First-principles data

Crystal	System	Theory	Remark	Nuclear quadrupole coupling constant C_Q of ⁷¹Ga [MHz]
low-density amorphous InGaZnO₄ (5.53 g/cm³)	Ga atom (bonded to 5 O; 3.87 Å from the defect) at an O vacancy holding one H (charge +1; as H on metal; the missing O was bonded to 2 In and 1 Ga; nearest metals In at 2.0 Å, In at 2.2 Å, Ga at 2.9 Å, Ga at 3.1 Å and Zn at 3.2 Å)	LAK on r²SCAN geometries	such values missed their lab check; a learned potential made the glass	23.3